Crystal  Space group  Case  Method  Remark  Magnetic moment [μ_B/atom]
FeCoPd₂(100) surface  I4/mmm, #139  5.6 Å thick film  HSE06  doubtful: the cells may be in different spin or electronic states, so their differences needn't come from the stated change  1.6
UPt₅  F4̄3m, #216  -  HISS  -  0.3
CoPtCu2  P4mm  -  r2SCAN  -  0.5
Hf₂WTiO₈  Cmm2, #35  -  HSE06  -  0.2
Li₃OsO₄(010) surface  C2/m, #12  7.2 Å thick film  PBEsol  not the ground state  0.1
V₂Fe₄Ni₅Pt  I4mm, #107  -  PBEsol  -  1.0
Sc₂CrMnCSi₂  Cm, #8  -  PBEsol  -  0.0
HfMn2P2  I4/mmm  (100) surface, 5.7 Å film  r²SCAN+rVV10  -  1.3
VRhSb(110) surface  F4̄3m, #216  8.5 Å thick film  PBEsol  -  0.3
FePt₂Au  R3̄m, #166  -  HSE06  doubtful: the run may have ended in a false, metastable or unconverged electronic or spin state  1.0
RuCo2Ag  P3m1  (11-20) surface, 7.9 Å film  LDA  -  0.9
Pt6Ni5P  Immm  (001) surface, 17.2 Å film  r2SCAN  -  0.5